Calculated properties

WC run on tetragonal AgCu2Zn3 (P4/mmm), (110) surface, t_film = 4.0 Å finished: computed band gap = 0.00 eV
rVV10 run on triclinic H4MnPO5F (P-1), neutral O monovacancy (V_O) (site 5 of 5), 24-site supercell, all Δμ = 0 relative to the elemental phases finished: formation energy = 4.11 eV